Ti2Al3, (100) film, about 8 Å thick ({110} on the underlying cubic axes) by EV93 => near-Fermi-level density of states (DOS, window half-width ≈ 0.2 eV) 0.760 states/eV per atom
FeRh4 (I4/mmm, No. 139) by PBEsol (remark: not the ground state) => near-Fermi-level density of states (DOS, window half-width ≈ 0.2 eV) 1.321 states/eV per atom, electron spin polarization in an energy window around EF 3.90 %, largest single-site spin moment (m_max) 2.450 Bohr magnetons
KV3Sb5 (P6/mmm, No. 191), neutral antimony vacancy (3-fold site), 27-atom cell, from the pure elements by HSE06 (remark: doubtful: it includes the strain energy of another functional's geometry) => formation energy E_f 0.7 eV
Zr2TaSe6 (R-3) by rVV10 => lowest q = 0 optical phonon frequency ν_opt (minus sign if imaginary) 59.25 cm^-1
Cd2HgSe2Te (Imm2, No. 44) by mBEEF => calculated min. direct gap 0.311 eV
Yb9Si13Ge2 (Cm, No. 8), middle pair by HSEsol (remark: doubtful) => near-Fermi-level density of states (DOS, window half-width ≈ 0.4 eV) 0.381 states/eV per atom
Ag2CdSnTeS2Se (Cm, No. 8) by HSE06 => absorption edge at α = 10 μm⁻¹ 2.523 eV, R at 589 nm 21.04 %, n(589 nm) 2.654, extinction coefficient at 589 nm 0.304, n(193 nm) 2.355, extinction coefficient at 193 nm 1.528
Y4NiPd3As4 (Pm, No. 6) by r²SCAN => cell volume per atom 19 Å³ per atom
L12 MnPt3 by PBEsol => a-axis length 3.872 Å [lab value: a = 3.9 Å (cP4)]
TaNbAgS4 (P3m1, No. 156), 2D slab, 1 layer by HSE03+SOC => calculated band gap 0.0 eV
ScAgTe2(11-20) slab (R3m, No. 160), 4.2 Å film by PET-OMAD-S+D3(BJ) (machine-learned potential) => γ_surf 0.6 J/m²
Ti3Pt4Si4 (C2/m, No. 12), neutral silicon vacancy (next to 2 Pt, 1 Si and 6 Ti), 33-atom cell, from the pure elements by r²SCAN => formation energy E_f 2.6 eV
Sc2In2S(11-20) slab (R-3m, No. 166), 7.0 Å film by PBEsol => work function 3.4 eV
Ba2GaSn6 (Fm-3m, No. 225), silicon substituting for gallium, 1 in 4 by PBEsol => near-Fermi-level density of states (DOS, window half-width ≈ 0.4 eV) 0.540 states/eV per atom
NaLi2LaP2(10-10) slab (P-3m1, No. 164), 11.1 Å film by BLYP+D3 => VBM depth below vacuum 3.3 eV
CsLiCdO2 (C2/m, No. 12) by HSE06 => formation enthalpy -1.3 eV atom⁻¹
RbCl2(100) slab (I4/mmm, No. 139), 9.0 Å film by PBEsol => calculated band gap 1.9 eV
Ta2Mn3Si(10-10) slab (P6_3/mmc, No. 194), 4.2 Å film by PBEsol => average nearest-neighbor distance 2.406 Å, slab thickness d between the centres of the outermost atoms 3.148 Å, minimum interatomic distance 2.165 Å
La2Pd3InGa4 (C222), Al substituting for Ga (site 1 of 3), 1 in 12 by HSE06 (remark: doubtful: it includes the strain energy of another functional's geometry) => substitutional energy -0.1 eV
Mn3CuAl4 (P4/mmm), Cd substituting for Mn (site 2 of 2), 1 in 12 by r²SCAN => near-Fermi-level density of states (DOS, window half-width ≈ 0.4 eV) 0.414 states/eV per atom, electron spin polarization in an energy window around EF -21.05 %, total magnetic moment per cell 30.52 Bohr magnetons, largest single-site spin moment (m_max) 3.237 Bohr magnetons
TiPtSi2(100) slab (Pmn2_1, No. 31), 4.0 Å film by PBEsol => work function 4.6 eV
tetragonal PbTiO3 (P4mm, No. 99), phosphorus substituting for lead, 1 in 8 by PBEsol => calculated widest DOS gap near the Fermi level EF 1.896 eV, calculated HOMO-LUMO energy gap ΔEHL 0.000 eV
LaIr(10-10) slab (P6_3/mmc, No. 194), 3.8 Å film by vdW-DF-cx => near-Fermi-level density of states (DOS, window half-width ≈ 0.2 eV) 0.874 states/eV per atom
NbRhCu4 (F-43m), Ir substituting for Rh, 1 in 4 by OFR2 => near-Fermi-level density of states (DOS, window half-width ≈ 0.4 eV) 0.396 states/eV per atom